compound, system, functional, remark, result
amorphous In-Zn oxide (In:Zn = 2:1), "O atom (neighbours Zn at 1.92 Å (which has 4 O), Zn at 1.93 Å (4 O), Zn at 1.95 Å (4 O), Zn at 1.99 Å (4 O)), defect-free, quenched sample 3", r2SCAN ΔSCF, not checked against measurements; a learned potential made the glass, O 1s core-level shift (CLS) from the mean O binding energy in the pristine film 0.65 eV
hydroxylated (0001) surface of hexagonal La2O3 with 10.0 OH groups per nm², "O atom (in C3H7AlO; bonded to C and Al) of the adsorbed product of the step O-H* + O-AlMe(OiPr)* → (O)2Al(OiPr)* + CH4 (earlier: AlMe2(OiPr) monomer binds at O-H and loses Me as CH4), adsorbed at an areal density of 0.83/nm²", HSE06 ΔSCF on r2SCAN+rVV10 geometries, "its lab check passed, but had no case like this; one of several forms of this termination; the surface is metastable, as it has a lower form; the substrate's O line converged slowly; the product may have lower forms; a little less sure, as it converged slowly", ΔBE(O 1s) vs. the substrate peak 2.94 eV